PBEsol, with HSE06's band energies run on Se2Si (space group P42/nmc) finished: acoustic phonons' share of the holes' resistance, to the nearest 5% = 5 %, momentum relaxation time of holes = 9 fs, hole mobility along c, where the crystal is tetragonal, trigonal or hexagonal = 0.0 cm²/(V s), hole mobility from full matrix elements, along the best axis = 28 cm²/(V s), size of the Seebeck coefficient with 10¹⁸ holes per cm³, by that model = 620 μV/K, holes' density-of-states mass on HSE06's bands = 4.90 mₑ
PBEsol, with HSE06's band energies run on chalcopyrite As2BeSi finished: acoustic phonons' share of the holes' resistance, to the nearest 5% = 25 %, momentum relaxation time of holes = 150 fs, hole mobility along c, where the crystal is tetragonal, trigonal or hexagonal = 630 cm²/(V s), hole mobility from full matrix elements, along the best axis = 650 cm²/(V s), size of the Seebeck coefficient with 10¹⁸ holes per cm³, by that model = 380 μV/K, holes' density-of-states mass on HSE06's bands = 0.60 mₑ
PBEsol, with HSE06's band energies run on CdP2Si chalcopyrite finished: acoustic phonons' share of the holes' resistance, to the nearest 5% = 10 %, momentum relaxation time of holes = 80 fs, hole mobility along c, where the crystal is tetragonal, trigonal or hexagonal = 420 cm²/(V s), hole mobility from full matrix elements, along the best axis = 420 cm²/(V s), size of the Seebeck coefficient with 10¹⁸ holes per cm³, by that model = 350 μV/K, holes' density-of-states mass on HSE06's bands = 0.44 mₑ
PBEsol, with HSE06's band energies run on chalcopyrite As2SiZn finished: acoustic phonons' share of the holes' resistance, to the nearest 5% = 10 %, momentum relaxation time of holes = 140 fs, hole mobility along c, where the crystal is tetragonal, trigonal or hexagonal = 910 cm²/(V s), hole mobility from full matrix elements, along the best axis = 910 cm²/(V s), size of the Seebeck coefficient with 10¹⁸ holes per cm³, by that model = 320 μV/K, holes' density-of-states mass on HSE06's bands = 0.36 mₑ